First-principles data

With CCSD(T)//ωB97X-D3(BJ), we obtain for the gas-phase ion-pair dissociation e⁻ + PtOCl → PtCl⁺ + O⁻ + e⁻ (remark: not checked against measurements; some of this molecule's thresholds have a large triples correction; a ground state's spin is unsure) a thermochemical threshold energy at 0 K of 12.24 eV.
With r2SCAN-D4//ωB97X-D3(BJ), we obtain for F⁻ production by DEA to gas-phase CF3CHFCF3 with CF3CHFCF2 as the neutral fragment (parent molecule: 1,1,1,2,3,3,3-heptafluoropropane) (remark: not checked against measurements) a thermochemical threshold energy at 0 K of 1.86 eV.
Calculations on the gas-phase dissociative electron attachment e⁻ + Ru(EtCp)Me(CO) → Ru(EtCp)(CO) + CH3⁻ with ωB97M-V//ωB97X-D3(BJ) (remark: not checked against measurements) yield a thermochemical threshold energy at 0 K of 2.47 eV.
Calculations on the gas-phase EI fragmentation pathway TiFCl3 + e⁻ → TiCl3 + F⁺ + 2e⁻ with ωB97M-V//ωB97X-D3(BJ) (remark: not checked against measurements) yield a thermochemical threshold energy at 0 K of 22.69 eV.